DFT results

Formula	Method	Remark	Thermodynamic energy threshold E_thr at 0 K [eV]
gas-phase dissociative electron attachment e⁻ + AlHEt2 → AlEt2 + H⁻	r2SCAN-D4//ωB97X-D3(BJ)	not checked against measurements	2.75
O-loss channel forming AsI⁻ in DEA to gaseous AsOI	PBE0-D3(BJ)//ωB97X-D3(BJ)	not checked against measurements	3.36